crystal & case & theory & length of its Si-Si bond to the surface (before the kick) [Å] & mean silicon-bromine bond length within the group before the kick [Å] & group Bader charge q_Bader before recoil [e] \\
\hline
p(2×2)-reconstructed Si(100) slab (initially adsorbate-free, tilted dimers) with Br added at a surface density of 13.5 nm⁻² & recoil ejection of SiBr3 from the surface, SiBr3 with 1 Si-Si bond to the surface given a translational kick straight out along the normal, its Si starting 2.04 Å under the highest atom, in a 1.18 nm² cell at 0 K & r2SCAN & 2.40 & 2.21 & -0.02 \\